B2GP-PLYP-D3(BJ)//ωB97X-D3(BJ) gives gaseous Mo(MeCp)(NO) (name: (methylcyclopentadienyl)(nitrosyl)molybdenum) (remark: not checked against measurements; spin-contaminated) an anion VDE of 1.57 eV.
CCSD(T)//ωB97X-D3(BJ) predicts that the reaction TaO(OH)3(g) + e⁻ → TaO(OH)2(g) + OH⁻(g) (remark: not checked against measurements) has a thermochemical threshold at 0 K of 3.71 eV.